First-principles data

Task: estimate the HSE06 on r2SCAN geometries result for an In atom (neighbours O at 2.07, 2.10, 2.14, 2.19 and 2.27 Å; nearest metal Zn at 3.02 Å; 4.21 Å from the defect) at an O vacancy (charge +1; the missing O was bonded to 1 In, 1 Ga and 1 Zn; nearest metals In at 1.8 Å, Ga at 2.2 Å, Zn at 2.2 Å, Zn at 2.8 Å and Ga at 3.0 Å) in amorphous InGaZnO4 (cooled at 3 K/ps) (remark: a learned potential made the glass; it may ionize in a larger cell; this form is never the stable one in HSE06).
Answer: net s spin on the atom (in its PAW sphere) 0.004 electrons, net p spin on the atom (in its PAW sphere) 0.001 electrons and net d spin on the atom (in its PAW sphere) 0.000 electrons